First-principles data

HSE06 gives a (11-20) slab of SrPd2In (R-3m, #166) (11.5-Å-thick slab) (remark: doubtful: it includes the strain energy of another functional's geometry) a surface energy of 0.89 J/m2.

SCAN gives W_{Ti} (13-fold site) in ZrTi3Ru2 (P4/mmm, #123) (1/12 substitution) an electronic density of states near the Fermi level (within about 0.4 eV) of 0.700 states/eV per atom.

r²SCAN predicts that a (010) slab of Ir5Pt (Cmmm, #65) (11.6-Å-thick slab) (remark: doubtful) has an electronic density of states near the Fermi level (within about 0.2 eV) of 1.198 states/eV per atom.

PBEsol predicts that a freestanding sheet of Sn2Te3 (R-3m, #166) (1 layer thick) (remark: doubtful) has a WF of 4.86 eV.

r²SCAN gives a (010) slab of σ-Ni2P2O7 (P21/c, #14) (9.8-Å-thick slab) (remark: not the ground state) a surface energy of 0.74 J/m2.

PBEsol gives N_{O} (next to 1 Ti) in Sr3Ti2O6 (I4/mmm, #139) (dopant: N, 3.33%) an electronic density of states near the Fermi level (within about 0.4 eV) of 0.357 states/eV per atom.

r²SCAN gives VCo8 (I4/mmm, #139) (remark: doubtful; without LO-TO splitting) a maximum zone-center phonon frequency (no LO-TO splitting) of 278 cm-1.

HSE06 gives a (10-10) slab of Y2Fe3Al (P63/mmc, #194) (4.5-Å-thick slab) an electronic density of states near the Fermi level (within about 0.2 eV) of 0.322 states/eV per atom, a spin polarisation near the Fermi level of 52.89 % and a maximum site-projected spin moment of 2.989 μ_B.

SCAN+rVV10 predicts that Sc substituting for Ti in TiAuAl (F-43m) (1 in 8) has a total spin moment per cell of 1 μ_B and a maximum site-projected spin moment of 0.117 μ_B.

PBEsol predicts that Zn_{Hf}^0 in ScHfZn2 (P4/mmm, #123) (pure-element reservoirs, 32-atom supercell) has a formation energy E_f of 0.52 eV.

HSE06 gives the (010) surface of InGa3N3As (Cm) (7.0 Å film) (remark: doubtful: it includes the strain energy of another functional's geometry) a surface energy of 0.42 J/m2.

HSE12 gives Al2In13Ga9Se24 (P31m, #157) (middle pair) a calculated largest gap near EF of 1.581 eV and a calculated highest occupied to lowest unoccupied eigenvalue gap of 1.581 eV.